| crystal | system | functional | remark | electronic energy of the singlet relative to the triplet [eV] |
|---|---|---|---|---|
| gaseous IrBr2⁻ | triplet, anion of: iridium dibromide | B2GP-PLYP-D3(BJ)//ωB97X-D3(BJ) | the singlet is spin-contaminated, so the true gap is probably about twice this | 0.43 |